Simulation summary

We ran r²SCAN+rVV10 on the tetragonal (P42/nmc) phase of Hf0.5Zr0.5O2 doped with Co on 3.12% of cation sites, with 1.56% of the O sites vacant for charge compensation (stress-free, one quasi-random Zr16Hf15CoO63 cell) (remark: the cell is held, and may deform if free) and found that its average Born effective charge of Co is 2.30 e, its average Born effective charge of Hf is 5.28 e, its average Born effective charge of Zr is 5.39 e and its average Born effective charge of O is -2.66 e.